Computed values

Hg3SnS4 [Pmm2]; SevenNet-0 (machine-learned potential); bulk modulus 44 GPa
TiNb5NiPt [Pmm2], +0.75% biaxial strain in the (100) plane; DFT (r2SCAN); longest distance from Pt to its first shell of neighbours 2.905 Å; strain normal to the (100) plane -0.435 %
Pd5AuSb3 [P63/mcm], at 2.5 GPa; DFT-PBEsol; volume 17.1 Å³/atom
AgMoZr2 [P4/mmm]; hybrid DFT (HSE06); theoretical band gap 0.00 eV
In2PdNi [Pmm2], biaxially strained by -1% in the (001) plane; r2SCAN+rVV10; density of states within about 0.4 eV of the Fermi level 0.376 states/eV per atom; energy relative to the unstrained cell 2.167 meV/atom; mean in-plane stress, positive in tension -2.196 GPa
V3TiC3 [R3m], biaxially strained by -1.5% in the (0001) plane; DFT (r2SCAN); density of states within about 0.2 eV of the Fermi level 0.653 states/eV per atom; energy relative to the unstrained cell 6.201 meV/atom; mean in-plane stress, positive in tension -6.832 GPa
C2H3AgClN [P21/m]; HSE06+D3; shortest distance from Ag to its first shell of neighbours 2.053 Å; longest distance from Ag to its first shell of neighbours 2.053 Å
WMo2Ge2 [P4/mbm]; r2SCAN+SOC; density of states within about 0.2 eV of the Fermi level 0.726 states/eV per atom
Ca2OF2 [P-3m1]; DFT (r2SCAN); bulk modulus 94 GPa
Co2Fe2Ni3 [Cm], on the lattice of Co2Pd2Ni3; hybrid DFT (HSE06); theoretical band gap 0.00 eV
GaLa2Te [R-3m]; DFT-PBEsol; longitudinal speed of sound in a polycrystal 3.650 km/s; transverse speed of sound in a polycrystal 1.856 km/s; elastic Debye temperature 196.5 K
WHfAg2O6 [R3]; r2SCANh; theoretical smallest direct gap 3.340 eV; median energy of the optical transitions 7.803 eV